{"formula": "monoclinic ordered Si₀.₅Ge₂.₅N₄", "sg": "#6", "xc": "GGA-PBEsol", "alloy formation enthalpy from the P63/m parent compounds Si₃N₄ and Ge₃N₄ [meV atom⁻¹]": 9.196}